Computed values

Au2 Ba1 Br8 in I422 by r2SCAN+rVV10 => Ba 5p orbital occupancy per atom 6.0, barycentre of the filled part of the Ba 5p band referenced to the valence band edge Ev -11.57 eV, Au 5d orbital occupancy per atom 9.2, barycentre of the filled part of the Au 5d band referenced to the valence band edge Ev -3.81 eV, Br 4p orbital occupancy per atom 5.4, barycentre of the filled part of the Br 4p band referenced to the valence band edge Ev -1.59 eV
Na3Bi2ScS6 in C2/m by r²SCAN => energy above the hull (EAH) 10 meV/atom, cohesive energy Ec 3.71 eV per atom, ρ_calc 4.42 g cm⁻³, formation energy with SOC -1.187 eV per atom